Calculations on Li2AgPuCl8 [P-1] with r2SCAN+rVV10 yield an E(VB) − E(VB−1) in the spin channel of the valence-band maximum of 0.22 eV.

With r2SCAN+rVV10, we obtain for RbCrP2Se3S4 [C2] an E(VB) − E(VB−1) in the spin channel of the valence-band maximum of 0.05 eV.

With r2SCAN+U+rVV10, we obtain for Fe2NbBr8 [C2/m] an E(VB) − E(VB−1) in the spin channel of the valence-band maximum of 0.57 eV.

Calculations on TlNpSe2Cl [P21/m] with r2SCAN+rVV10 yield an E(VB) − E(VB−1) in the spin channel of the valence-band maximum of 0.00 eV.

With r2SCAN+rVV10, we obtain for RbPdUS3 [Cmcm] an E(VB) − E(VB−1) in the spin channel of the valence-band maximum of 0.00 eV.

Calculations on Ca2SnIrO6 [P2_1/c] with r2SCAN yield an E(VB) − E(VB−1) in the spin channel of the valence-band maximum of 0.00 eV.

With r2SCAN+U, we obtain for CsMn3O6 [C2/m] an E(VB) − E(VB−1) in the spin channel of the valence-band maximum of 1.67 eV.

Calculations on CsCr3V2Se8 [C2/m] with r2SCAN yield an E(VB) − E(VB−1) in the spin channel of the valence-band maximum of 0.09 eV.

With r2SCAN+U, we obtain for MgCo4O8 [C2/m] an E(VB) − E(VB−1) in the spin channel of the valence-band maximum of 0.07 eV.

With r2SCAN, we obtain for LaCuMnSe3 [P2_1/m] an E(VB) − E(VB−1) in the spin channel of the valence-band maximum of 0.11 eV.

Calculations on fresnoite-type Na2VO(P2O7) with r2SCAN+U yield an E(VB) − E(VB−1) in the spin channel of the valence-band maximum of 1.69 eV.

With r2SCAN, we obtain for Ba2PrOsO6 [Fm-3m] an E(VB) − E(VB−1) in the spin channel of the valence-band maximum of 0.30 eV.

Calculations on ZnCm2TiO6 [P21/c] with r2SCAN yield an E(VB) − E(VB−1) in the spin channel of the valence-band maximum of 0.00 eV.

Calculations on Na4Rh3VS8 [R-3m] with r2SCAN yield an E(VB) − E(VB−1) in the spin channel of the valence-band maximum of 0.00 eV.

Calculations on Zn2MnSbO6 [P1] with r2SCAN+U yield an E(VB) − E(VB−1) in the spin channel of the valence-band maximum of 0.35 eV.

With r2SCAN, we obtain for Cu2F5 [P-1] an E(VB) − E(VB−1) in the spin channel of the valence-band maximum of 0.11 eV.